First-principles data

| formula | space group | system | functional | result |
|---|---|---|---|---|
| OTi6 | P-31m | (2-1-11) face | r2SCAN meta-GGA | work function 3.90 eV |
| GeLa2Ni4Sb3 | P-4m2 | - | r2SCAN meta-GGA | net moment 0.00 μB per atom |